Simulation summary

PBEsol on r2SCAN geometries predicts that vacancy-assisted Al migration in TiB2 (P6/mmm) (substituting for Ti, as a complex with a vacant Ti site) (remark: not checked against measurements; may not be converged with the cell's size) has a vacancy–solute binding energy, positive for attraction of 0.08 eV.
r2SCAN predicts that vacancy-assisted Al migration in TaN (P-6m2) (substituting for N, as a complex with a vacant N site) (remark: not checked against measurements; may not be converged with the cell's size) has a vacancy–solute binding energy, positive for attraction of 0.86 eV.
r2SCAN gives vacancy-assisted Ag migration in Ti2CN (I4_1/amd) (ordered-alloy cell, substitutional defect at Ti as a complex with a Ti monovacancy) (remark: not checked against measurements; the host rearranges differently round the pair and the lone vacancy) a vacancy–solute binding energy, positive for attraction of 0.87 eV.
RPBE on r2SCAN geometries gives vacancy-assisted Al migration in NbN (P-6m2) (substituting for N, as a complex with a vacant N site) (remark: not checked against measurements) a vacancy–solute binding energy, positive for attraction of 0.48 eV.